Calculations on interstitial Cr in 3C-SiC (F-43m) (charge +1, 5 unpaired electrons) with hybrid DFT (HSE06) yield an on-site IFC of Cr (isotropic) of 26.1 eV/Å².